## orthorhombic Al2Ca5Sb6 (Pbam)
HSE06+D3 results
E_form: -0.9 eV atom⁻¹

## monoclinic SnCdAg2Te3S (Cm), neutral sulfur vacancy, at the S-rich extreme
r2SCAN+rVV10 results
energy of formation: 1.7 eV

## orthorhombic RbGeS2 (Pnma)
r2SCAN meta-GGA results
density: 3.16 g/cc
E_compound − E_competing phases: 2 meV/atom
E_coh: 3.57 eV atom⁻¹

## CrSI (Pmmn)
r2SCAN+rVV10 results
density: 4.56 g/cc
E_compound − E_competing phases: 11 meV/atom
E_coh: 3.62 eV atom⁻¹

## tetragonal Pd7MgSi2 (I4/mmm)
r2SCAN meta-GGA results
E_form: -0.6 eV atom⁻¹

## SrH(OH) (P4/nmm)
HSE06 hybrid DFT results
V/N: 11 Å³/atom

## BaTa6O16 (Amm2), Ru on Ta's site
r2SCAN, against HSE06's band edges results
EC − ED: 2.93 eV
acceptor ionisation energy (EA − EV): 1.81 eV
ionization energy of the deepest defect level, measured from the nearer band edge: 1.81 eV

## triclinic Bi3SbO7 (P-1)
a fit to the RPA's screening (on r2SCAN's bands) results
screening wave vector: 1.33 Å⁻¹

## γ-aluminum hydride
derived from HSE06, and from the study of self-trapping (r2SCAN, with the carrier's self-interaction removed) results
theoretical band gap Eg less the depth of the STH state: 3.29 eV

## (010)-oriented orthorhombic ReNb2Hf surface (Immm)
r2SCAN meta-GGA results
surface energy: 2.5 J m-2

## orthorhombic PdS2 (Pbca)
r2SCAN meta-GGA results
density: 4.71 g/cc
E_compound − E_competing phases: -34 meV/atom
E_coh: 3.66 eV atom⁻¹
lab value: density = 4.71 g/cm³ (orthorhombic)

## pyrochlore cadmium pyrotantalate
r2SCAN meta-GGA results
r2SCAN electronic dielectric constant: 5.15

## Ta3Te2 (I4/mmm)
r2SCAN+D4 results
density: 11.72 g/cc
DOS(EF): 0.46 per eV per atom

## rhombohedral Co2Fe2Ge (R-3m)
r2SCAN meta-GGA results
minimum swap energy ΔE_swap over pairs of unlike atoms: 0.33 eV

## (111)-oriented cubic Pd3V surface (Pm-3m)
RPBE results
DFT-RPBE adsorption energy E_ads of H: -0.36 eV
DFT-RPBE adsorption energy E_ads of N: -0.14 eV
difference in energy of adsorption (H minus N) at the GGA-RPBE level: -0.227 eV

## tetragonal RuNb4Ta4 (I4/mmm)
r2SCAN meta-GGA results
meta-GGA (r2SCAN) adsorption energy for *H: -1.089 eV